DFT results

Calculations on an In DB (neighbors: 2 As, 1 O) near the HfO2/InAs(001) interface (In-terminated InAs) (0.3 Å into the InAs from interface 1, the upper cation-terminated (001) face of InAs against HfO2, total charge 0, reaction: In• + HCl → In-Cl + H) with hybrid DFT (HSE06) (remark: one path at one site in one model; the released atom ends up bonded, not free; an end point may not be fully relaxed; not checked against measurements) yield an energy barrier from the initial state to the transition state of 0.09 eV.
With DFT (r2SCAN), we obtain for an O vacancy near the interface of HfO2/SiO2 on the (110) surface of Si (0.5 Å into the amorphous SiO2 from interface 1, the upper (110) face of Si against SiO2, total charge +1, reaction: among the atoms of Si-H-Si, a step that breaks Si-H and forms Si-Si and O-H) (remark: one path at one site in one model; a more direct path may be much lower; more than one step, with one saddle converged; not checked against measurements) an energy barrier from the initial state to the transition state of 1.55 eV.